Calculations on Zr$_{2}$CoNi [Amm2] with vdW-DF-C09 yield a density of electronic states g(E) within roughly 0.2 eV on either side of the Fermi level of 0.845 states/eV per atom and a mean Fermi velocity ⟨v$_{F}$⟩ of 3.019 10⁵ m/s.
Calculations on W$_{2}$Mo$_{3}$Ni [Pmmm] with HSE06 hybrid DFT yield a density of electronic states g(E) within roughly 0.2 eV on either side of the Fermi level of 0.671 states/eV per atom.
Calculations on LaGaAsBi [C222$_{1}$] with revTPSS (remark: doubtful) yield a density of electronic states g(E) within roughly 0.2 eV on either side of the Fermi level of 0.055 states/eV per atom.
Calculations on Ba2Ag6In [P-3m1] with TM yield a density of electronic states g(E) within roughly 0.2 eV on either side of the Fermi level of 0.491 states/eV per atom.
Calculations on Ga2AlSb3 [F222] with HSE06 hybrid DFT yield a density of electronic states g(E) within roughly 0.2 eV on either side of the Fermi level of 0.312 states/eV per atom.
Calculations on Sc4RuCu2Zn [R-3m] with LDA (VWN) yield a density of electronic states g(E) within roughly 0.2 eV on either side of the Fermi level of 0.720 states/eV per atom.
Calculations on CrMo$_{4}$Ni [P3m1] with vdW-DF2 yield a density of electronic states g(E) within roughly 0.2 eV on either side of the Fermi level of 1.139 states/eV per atom, a degree of spin polarisation around E$_{F}$ of -9.20 % and a maximum local spin moment of 0.723 μ_B.
Calculations on Hf$_{2}$Ti$_{2}$MoIr$_{3}$ [I$\bar{4}$m2] (+0.5% (001) biaxial strain) with r2SCAN meta-GGA (remark: doubtful: the average over energy may be far from the value at the Fermi level itself, and can even change the other way) yield a density of electronic states g(E) within roughly 0.2 eV on either side of the Fermi level of 0.434 states/eV per atom.
With DFT (PBEsol), we obtain for Ti₂NbSiGe₅ [C2, monoclinic] (at p = 8 GPa) a density of electronic states g(E) within roughly 0.2 eV on either side of the Fermi level of 0.312 states/eV per atom.
Calculations on Cu$_{3}$AsS$_{2}$Se$_{2}$ [Fmm2] with vdW-DF3-opt1 yield a density of electronic states g(E) within roughly 0.2 eV on either side of the Fermi level of 0.233 states/eV per atom.
Calculations on zinc-blende NbN [F-43m] (at 1.5 GPa) with HSE06 hybrid DFT yield a density of electronic states g(E) within roughly 0.2 eV on either side of the Fermi level of 0.565 states/eV per atom and a mean Fermi velocity ⟨v$_{F}$⟩ of 4.616 10⁵ m/s.
With r2SCAN meta-GGA, we obtain for Cr$_{3}$Au$_{5}$ [Cmmm] (remark: not the ground state) a density of electronic states g(E) within roughly 0.2 eV on either side of the Fermi level of 0.458 states/eV per atom, a degree of spin polarisation around E$_{F}$ of 31.58 % and a maximum local spin moment of 3.928 μ_B.
Calculations on kotulskite (PdTe) [P63/mmc] with mBEEF yield a density of electronic states g(E) within roughly 0.2 eV on either side of the Fermi level of 0.500 states/eV per atom and a mean Fermi velocity ⟨v$_{F}$⟩ of 6.066 10⁵ m/s.
Calculations on RuRh2Al3 [P4/mmm] (on the lattice of RuRh2Ga3) with DFT (PBEsol) yield a density of electronic states g(E) within roughly 0.2 eV on either side of the Fermi level of 0.300 states/eV per atom.
With r2SCAN+D3(BJ), we obtain for 1T-Nb$_{2}$CS$_{2}$ a density of electronic states g(E) within roughly 0.2 eV on either side of the Fermi level of 0.288 states/eV per atom.
With AM05, we obtain for NiCuZn$_{2}$Se$_{4}$ [I$\bar{4}$2m] a density of electronic states g(E) within roughly 0.2 eV on either side of the Fermi level of 0.668 states/eV per atom.